[LAK on r²SCAN geometries] cubic SrTiO₃ (Pm-3m) with a 6.25% Si fraction on the Ti sublattice (1.0×10²¹ cm⁻³), periodic dopants in the neutral charge state, lattice vectors of the r2SCAN-relaxed undoped host, spin-orbit effects omitted (remark: the same calculation in HSE06 missed its lab check): calculated Δ(E_C − E_V) on doping for the host-like band edges = -0.038 eV
[r²SCAN] Zn2SnO4 (P4122) with Zr on 6.25% of the Sn sites (7.7×10²⁰ cm⁻³), periodic array of neutral dopants, at the undoped r2SCAN lattice, no spin-orbit coupling (remark: the same calculation in HSE06 missed its lab check): calculated Δ(E_C − E_V) on doping for the host-like band edges = 0.088 eV
[r²SCAN] Zn2SnO4 (P4122) with W on 6.25% of the Zn sites (1.5×10²¹ cm⁻³), periodic array of neutral dopants, site beside 6 O, at the undoped r2SCAN lattice, site symmetry 2, no spin-orbit coupling (remark: the same calculation in HSE06 missed its lab check): calculated Δ(E_C − E_V) on doping for the host-like band edges = 0.034 eV
[HSE06 on r²SCAN geometries] cubic SrTiO₃ (Pm-3m) with a 6.25% Zr fraction on the Ti sublattice (1.0×10²¹ cm⁻³), periodic dopants in the neutral charge state, lattice vectors of the r2SCAN-relaxed undoped host, spin-orbit effects omitted (remark: this method missed its lab check; forms that distort the whole host were lower): calculated Δ(E_C − E_V) on doping for the host-like band edges = 0.073 eV
[HSE06 on r²SCAN geometries] MgZnO2 (Pmc21) with Sb on 6.25% of the Zn sites (1.3×10²¹ cm⁻³), ordered alloy, periodic array of neutral dopants, at the undoped r2SCAN lattice, site symmetry m, no spin-orbit coupling (remark: this method missed its lab check; another form is close in energy, and other methods may prefer it): calculated Δ(E_C − E_V) on doping for the host-like band edges = 0.225 eV
[HSE06 on r²SCAN geometries] GaAlAs₂ (space group P-4m2) in which Zn replaces 6.25% of the Al atoms (6.8×10²⁰ cm⁻³), chemically ordered alloy, periodic neutral impurities, r2SCAN lattice of the undoped host, spin-orbit coupling neglected (remark: this method missed its lab check): calculated Δ(E_C − E_V) on doping for the host-like band edges = -0.081 eV
[TASK on r²SCAN geometries] GaP (F-43m) with 6.25% of the P atoms replaced by Si (1.5×10²¹ cm⁻³), periodic dopants in the neutral charge state, lattice vectors of the r2SCAN-relaxed undoped host, spin-orbit effects omitted (remark: the same calculation in HSE06 missed its lab check): calculated Δ(E_C − E_V) on doping for the host-like band edges = -0.221 eV
[r²SCAN] aluminum-doped InP (F-43m) with a dopant concentration of 6.1×10²⁰ atoms/cm³ (3.12% of the indium replaced), non-SOC calculation, ordered array of charge-neutral dopants, undoped r2SCAN+rVV10 cell parameters (remark: the same calculation in HSE06 missed its lab check): calculated Δ(E_C − E_V) on doping for the host-like band edges = 0.031 eV